Simulation summary

According to MS1, neutral antisite Ge on the Si sublattice (Ge_Si) in MoGeSi (No. 129) (24-atom supercell, elemental reference states) (remark: doubtful: it includes the strain energy of another functional's geometry) has a formation energy E_f of 0.39 eV.
According to DFT-PBEsol, a neutral Ba interstitial in Ba2Mg4Sn3Sb (P-4m2) (30-atom cell, from the pure elements) has a formation energy E_f of 2.63 eV.
According to DFT-r2SCAN, a neutral Ge vacancy (next to 3 Co and 7 Ni) in CoNiGe (Pmc21) (24-atom cell, from the pure elements) (remark: doubtful) has a formation energy E_f of 0.95 eV.
According to vdW-DF2, neutral antisite Al on the Y sublattice (Al_Y) (4-fold site) in Y₃Al₂ (No. 127) (supercell of 30 atoms, under aluminum-rich conditions) (remark: doubtful: it includes the strain energy of another functional's geometry) has a formation energy E_f of -1.14 eV.
According to rev-vdW-DF2, neutral antisite Mo on the W sublattice (Mo_W) in NbWMo₂ (No. 225) (32-atom supercell, elemental reference states) (remark: doubtful: it includes the strain energy of another functional's geometry) has a formation energy E_f of 0.05 eV.
According to DFT (LDA), a neutral vacancy on the Cd sublattice (V_Cd) (site 3 of 4) in Cd₄Zn₃Te₇ (No. 44) (28-atom supercell, elemental reference states) (remark: doubtful: it includes the strain energy of another functional's geometry) has a formation energy E_f of 2.57 eV.
At the DFT-PBEsol level, neutral antisite S on the Se sublattice (S_Se) (site 2 of 3) in Cd₅SSe₃Te (No. 8) (30-atom supercell, elemental reference states) shows a formation energy E_f of -0.10 eV.
At the SOGGA level, neutral antisite Pt on the Ta sublattice (Pt_Ta) (next to 6 Pt, 2 Rh and 4 Ta) in Ta₆RhPt₅ (No. 71) (36-atom supercell, elemental reference states) (remark: doubtful: it includes the strain energy of another functional's geometry) shows a formation energy E_f of 0.34 eV.
At the DFT-HSE06 level, a neutral vacancy on the Ni sublattice (V_Ni) in Zr₃PtNi₂Zn₃ (No. 157) (27-atom supercell, elemental reference states) (remark: doubtful: it includes the strain energy of another functional's geometry) shows a formation energy E_f of 1.85 eV.
At the r2SCAN+D3(BJ) level, neutral antisite Si on the Ge sublattice (Si_Ge) in SnGe₄SiN₈ (No. 216) (28-atom supercell, elemental reference states) shows a formation energy E_f of -2.34 eV.
According to r2SCAN+D3(BJ)-ATM, a neutral Ir vacancy (site 6 of 8) in TaVIr2Ge2 (Pm) (48-atom cell, from the pure elements) (remark: doubtful: it includes the strain energy of another functional's geometry) has a formation energy E_f of 3.83 eV.
At the LAK level, a neutral vacancy on the Nb sublattice (V_Nb) (next to 4 Cr and 4 Nb) in Nb₃Cr (No. 225) (supercell of 32 atoms, under niobium-rich conditions) (remark: doubtful: it includes the strain energy of another functional's geometry) shows a formation energy E_f of 2.16 eV.
According to DFT-PBEsol, neutral antisite Te on the Pb sublattice (Te_Pb) (site 2 of 3) in MgPb₃Se₂Te₂ (No. 160) (32-atom supercell, elemental reference states) has a formation energy E_f of 1.86 eV.
At the SevenNet-0 (machine-learned potential) level, a neutral native Rh interstitial (Rhᵢ) in Sr₃Rh₂Cu (No. 167) (24-atom supercell, elemental reference states) shows a formation energy E_f of 0.50 eV.
At the DFT-r2SCAN level, a neutral Ga vacancy (next to 2 Ga and 10 V) in V5Ga3 (I-4m2) (32-atom cell, V-rich) shows a formation energy E_f of 2.35 eV.
At the DFT-r2SCAN level, a neutral vacancy on the Ti sublattice (V_Ti) (15-fold site) in Ti₁₀ZnSb₅ (No. 5) (32-atom supercell, elemental reference states) shows a formation energy E_f of 1.68 eV.
According to DFT (LDA), a neutral native Te interstitial (Teᵢ) in La₃Bi₂Te (No. 164) (24-atom supercell, elemental reference states) (remark: doubtful: it includes the strain energy of another functional's geometry) has a formation energy E_f of 0.85 eV.
At the DFT-PBEsol level, a neutral Li interstitial (Liᵢ) in Zn₇Se₅Te₂ (No. 160) (42-atom supercell, elemental reference states) shows a formation energy E_f of 0.32 eV.
According to PET-MAD-S 1.6 (machine-learned potential), a neutral vacancy on the N sublattice (V_N) (site 2 of 4) in ordered In₀.₇₅Al₀.₂₅N (No. 7) (32-atom supercell, elemental reference states) has a formation energy E_f of 1.43 eV.
According to DFT-PBEsol, a neutral vacancy on the C sublattice (V_C) (site 2 of 6) in TiSi₂C₃ (No. 8) (48-atom supercell, elemental reference states) has a formation energy E_f of 2.48 eV.
At the WC level, a neutral native Au interstitial (Auᵢ) in Au₄In₇Bi (No. 215) (24-atom supercell, elemental reference states) (remark: doubtful: it includes the strain energy of another functional's geometry) shows a formation energy E_f of 0.73 eV.
At the DFT-HSE06 level, a neutral vacancy on the Fr sublattice (V_Fr) in Fr₂AgF₆ (No. 225) (36-atom supercell, elemental reference states) (remark: doubtful: it includes the strain energy of another functional's geometry) shows a formation energy E_f of 5.27 eV.
At the DFT (LDA) level, a neutral vacancy on the Y sublattice (V_Y) (6-fold site) in YO (No. 166) (supercell of 28 atoms, under yttrium-rich conditions) (remark: doubtful: it includes the strain energy of another functional's geometry) shows a formation energy E_f of 5.50 eV.
According to DFT-HSE06, a neutral vacancy on the Ba sublattice (V_Ba) in Ba₂Ir₃O₈ (No. 12) (26-atom supercell, elemental reference states) (remark: doubtful: it includes the strain energy of another functional's geometry) has a formation energy E_f of 6.57 eV.
According to DFT (LDA), a neutral vacancy on the Ge sublattice (V_Ge) (site 5 of 6) in Sn₄Ge₃ (No. 1) (supercell of 28 atoms, under germanium-rich conditions) (remark: doubtful: it includes the strain energy of another functional's geometry) has a formation energy E_f of 1.38 eV.
According to DFT-PBEsol, a neutral vacancy on the In sublattice (V_In) (site 4 of 6) in In₆GaAlN₈ (No. 8) (32-atom supercell, elemental reference states) has a formation energy E_f of 6.35 eV.
At the PET-OMat-S+D3(BJ) (machine-learned potential) level, a neutral vacancy on the Te sublattice (V_Te) in NbTeBr₃ (No. 13) (40-atom supercell, elemental reference states) shows a formation energy E_f of 0.81 eV.
At the TM level, a neutral vacancy on the Si sublattice (V_Si) (site 2 of 3) in ordered Ge₀.₆₂₅Si₀.₃₇₅ (No. 6) (supercell of 32 atoms, under germanium-rich conditions) (remark: doubtful: it includes the strain energy of another functional's geometry) shows a formation energy E_f of 2.80 eV.
According to r2SCAN+rVV10, a neutral vacancy on the Ga sublattice (V_Ga) (site 1 of 6) in Ga₆PAs₄Sb (No. 8) (36-atom supercell, elemental reference states) has a formation energy E_f of 2.72 eV.
At the r2SCAN+rVV10 level, a neutral vacancy on the S sublattice (V_S) (site 2 of 4) in Mg₂Zn₃S₄Se (No. 8) (30-atom supercell, elemental reference states) shows a formation energy E_f of 4.29 eV.
At the AM05 level, a neutral vacancy on the Hg sublattice (V_Hg) in BeCdHgTe₃ (No. 8) (36-atom supercell, elemental reference states) (remark: doubtful: it includes the strain energy of another functional's geometry) shows a formation energy E_f of 1.76 eV.
According to MACE-MPA-0 (machine-learned potential), a neutral Pt vacancy (8-fold site) in YPt3Ga4 (P4/mmm) (32-atom cell, from the pure elements) has a formation energy E_f of 2.08 eV.